First-principles data

S1 Te2 Zn3 (space group C222) was studied in mTASK, where its electron effective mass m* equals 0.13 m₀.